Within rev-vdW-DF2, the sublimation 1/2 Sb2Cl10(s) → Cl5Sb(g) (SMILES [Cl][Sb-]1([Cl])([Cl])([Cl])[Cl+][Sb-]([Cl])([Cl])([Cl])([Cl])[Cl+]1) (molecular crystal, space group P21/c, Z = 4 in the primitive cell) (remark: this method missed its lab check on differences between like compounds) is found to have a zero-point energy contribution to the sublimation enthalpy of -2.3 kJ/mol.
Within ωB97M-V//ωB97X-D3(BJ), the fragmentation of gas-phase W(CO)2(PH3)⁺ to PH3⁺ and neutral W(CO)2 (remark: not checked against measurements; a ground state's spin is unsure) is found to have a ΔE_diss(0 K) of 4.84 eV.
aqueous C4H15N3²⁺ (singlet, protonated at amine N ×2; ligand, in any protonation state: diethylenetriamine) was studied in ωB97M-V/SMD//B3LYP-D4 with no outer waters, where its most negative IAO atomic charge among the donor atoms equals -0.55 e and its maximum hydrogen IAO charge equals 0.392 e.
Within rev-vdW-DF2, AlHCl adspecies on the Al termination of Al3Ta(110) is found to have a shortest Al_ads–Al_surf distance of 2.62 Å, a shortest Al–Ta bond length between adsorbate and surface of 2.64 Å, a shortest H–Al bond length between adsorbate and surface of 1.78 Å, an intramolecular Al–Cl bond length of the adsorbed species of 2.13 Å and an intramolecular Al–H bond length of the adsorbed species of 1.77 Å.
Within r2SCAN+rVV10, 3 Ti atoms clustered on an α-cristobalite SiO2(101) surface having 4.9 single surface hydroxyls (one OH per Si) per nm² (lowest-energy isomer identified, without surface reaction) (remark: this method missed its lab check; may include a change of the surface itself; an atom lies within the surface; rests on an intact structure that is metastable against reacting with the surface; the flat form isn't level) is found to have a reaction energy for cluster(N) → cluster(N−1) + isolated adatom, all adsorbed of 1.35 eV.
Within harmonic transition-state theory on RPBE//rev-vdW-DF2, the reaction Ta(NH2)(HI)I2* → Ta(NH2)I2* + HI* on N-terminated ε-TaN(10-11) (remark: the saddle is mainly another motion than the bond's breaking; further bonds break past the saddle) is found to have a decadic logarithm of the forward rate coefficient in s⁻¹ at 200 °C of 11.7, a decadic logarithm of the forward rate coefficient in s⁻¹ at 300 °C of 11.9, a decadic logarithm of the forward rate coefficient in s⁻¹ at 400 °C of 12.0 and a common logarithm of the rate constant of the back reaction in s⁻¹ per site, at 300 °C and unit coverages of 5.7.
Within harmonic transition-state theory on rev-vdW-DF2, the reaction Ru(cymene)* → Ru(cyclo[C(CH(CH3)2)CHCHC(CH2)CHCH])* + H* on Ru(0001) (cymene: p-cymene) (remark: this method missed its lab check on barriers) is found to have a decadic logarithm of the forward rate coefficient in s⁻¹ at 200 °C of 5.1, a decadic logarithm of the forward rate coefficient in s⁻¹ at 300 °C of 6.4, a decadic logarithm of the forward rate coefficient in s⁻¹ at 400 °C of 7.4 and a common logarithm of the rate constant of the back reaction in s⁻¹ per site, at 300 °C and unit coverages of 1.2.
Zn and Ti co-doped wurtzite GaN (8.33% and 8.33% of cation sites, respectively) ((0001) film, -2% biaxial strain, one Ga40Zn4Ti4N48 SQS, single-domain) was studied in r2SCAN+rVV10, where its electronic (clamped-ion) part of the piezoelectric coefficient e33 equals -1.03 C/m2, its e33^int equals 1.63 C/m2 and its C33 (clamped-ion) equals 475 GPa.